Simulation summary

Within PBEsol ΔSCF on r2SCAN geometries, Cl on O's site in cubic Y2O3 (Ia-3) (charge +1, atom: Y with 5 O at 2.16 to 2.29 Å and 1 Cl at 2.76 Å, 2.8 Å from the defect) (remark: such values missed their lab check, which had only other elements) is found to have an Y 3d core-level shift relative to the same site in the perfect crystal of 0.52 eV and an Y 3d core-level shift with respect to the site-averaged pristine bulk value of 0.50 eV.